Calculated properties

monoclinic MgBiBaF$_7$ [P2$_1$/c, no. 14] by r2SCAN -> principal EFG component V$_{zz}$ at the Ba site -7.54 ×10²¹ V/m², asymmetry parameter of the electric field gradient at Ba 0.67, magnitude of the Ba quadrupole coupling constant 43.0 MHz, highest NQR transition frequency for Ba 23.1 MHz, principal EFG component V$_{zz}$ at the Bi site 10.8 ×10²¹ V/m², asymmetry parameter of the electric field gradient at Bi 0.54
cubic AlSc$_3$O [Pm$\bar{3}$m, no. 221] by r2SCAN -> principal EFG component V$_{zz}$ at the Sc site -2.26 ×10²¹ V/m², asymmetry parameter of the electric field gradient at Sc 0.00, magnitude of the Sc quadrupole coupling constant 12.0 MHz, highest NQR transition frequency for Sc 2.58 MHz, principal EFG component V$_{zz}$ at the Al site 0.00 ×10²¹ V/m², principal EFG component V$_{zz}$ at the O site 0.00 ×10²¹ V/m²
Cd3TeO6 [P21/c] by r2SCAN -> principal EFG component V$_{zz}$ at the Te site 1.31 ×10²¹ V/m², asymmetry parameter of the electric field gradient at Te 0.82
hexagonal Hf$_4$SiC$_2$Sb [P$\bar{6}$m2, no. 187] by r2SCAN -> principal EFG component V$_{zz}$ at the Si site -7.76 ×10²¹ V/m², asymmetry parameter of the electric field gradient at Si 0.00, principal EFG component V$_{zz}$ at the C site 0.15 ×10²¹ V/m², asymmetry parameter of the electric field gradient at C 0.00, principal EFG component V$_{zz}$ at the Sb site -18.7 ×10²¹ V/m², asymmetry parameter of the electric field gradient at Sb 0.00
hexagonal gadolinium disilicide [P6/mmm, no. 191] by r2SCAN -> principal EFG component V$_{zz}$ at the Gd site -3.35 ×10²¹ V/m², asymmetry parameter of the electric field gradient at Gd 0.00, magnitude of the Gd quadrupole coupling constant 103 MHz, highest NQR transition frequency for Gd 51.5 MHz, principal EFG component V$_{zz}$ at the Si site -2.19 ×10²¹ V/m², asymmetry parameter of the electric field gradient at Si 0.00
Ra2YbB6O12 [R-3] by r2SCAN -> principal EFG component V$_{zz}$ at the Ra site 23.6 ×10²¹ V/m², asymmetry parameter of the electric field gradient at Ra 0.00, principal EFG component V$_{zz}$ at the B site 2.51 ×10²¹ V/m², asymmetry parameter of the electric field gradient at B 0.65, magnitude of the B quadrupole coupling constant 2.46 MHz, highest NQR transition frequency for B 1.32 MHz
tetragonal Ir$_2$CaGe$_2$ [I4/mmm, no. 139] by r2SCAN -> principal EFG component V$_{zz}$ at the Ca site -2.32 ×10²¹ V/m², asymmetry parameter of the electric field gradient at Ca 0.00, magnitude of the Ca quadrupole coupling constant 2.29 MHz, highest NQR transition frequency for Ca 0.491 MHz, principal EFG component V$_{zz}$ at the Ge site 3.83 ×10²¹ V/m², asymmetry parameter of the electric field gradient at Ge 0.00
monoclinic FeSrP$_2$O$_7$ [P2$_1$/c, no. 14] by r2SCAN+U -> principal EFG component V$_{zz}$ at the Sr site 2.80 ×10²¹ V/m², asymmetry parameter of the electric field gradient at Sr 0.85, magnitude of the Sr quadrupole coupling constant 20.7 MHz, highest NQR transition frequency for Sr 3.23 MHz, principal EFG component V$_{zz}$ at the Fe site 12.9 ×10²¹ V/m², asymmetry parameter of the electric field gradient at Fe 0.65
monoclinic SnGaSr$_2$ [P2$_1$/m, no. 11] by r2SCAN -> principal EFG component V$_{zz}$ at the Ga site 1.92 ×10²¹ V/m², asymmetry parameter of the electric field gradient at Ga 0.51, magnitude of the Ga quadrupole coupling constant 7.95 MHz, highest NQR transition frequency for Ga 4.14 MHz, principal EFG component V$_{zz}$ at the Sn site 5.75 ×10²¹ V/m², asymmetry parameter of the electric field gradient at Sn 0.35
tetragonal Fe$_4$Nb$_4$Si$_7$ [I4/mmm, no. 139] by r2SCAN -> principal EFG component V$_{zz}$ at the Fe site -2.25 ×10²¹ V/m², asymmetry parameter of the electric field gradient at Fe 0.57
CeFe2Al10 [Cmcm] by r2SCAN -> principal EFG component V$_{zz}$ at the Fe site 1.11 ×10²¹ V/m², asymmetry parameter of the electric field gradient at Fe 0.26
triclinic FeSr$_2$TeO$_6$ [P$\bar{1}$, no. 2] by r2SCAN+U -> principal EFG component V$_{zz}$ at the Sr site -3.79 ×10²¹ V/m², asymmetry parameter of the electric field gradient at Sr 0.40, magnitude of the Sr quadrupole coupling constant 27.9 MHz, highest NQR transition frequency for Sr 4.59 MHz, principal EFG component V$_{zz}$ at the Fe site 16.5 ×10²¹ V/m², asymmetry parameter of the electric field gradient at Fe 0.01